Simulation summary

Q: What does DFT (r2SCAN) give for a Ga atom (bonded to 4 O; 3.48 Å from the defect) at interstitial H (charge -1; as a hydroxyl; nearest metals Zn at 2.4 Å, In at 2.6 Å, In at 2.6 Å, In at 2.9 Å and Zn at 3.2 Å) in amorphous InGaZnO4 of low density (4.75 g/cm³) (remark: such values missed their lab check; a learned potential made the glass; it may ionize in a larger cell; metals trap two of the electrons, and in HSE06 such forms are almost never as stable as charge +1)?
A: The quadrupole coupling C_Q of ⁷¹Ga is 7.4 MHz and the field-gradient asymmetry η is 0.72.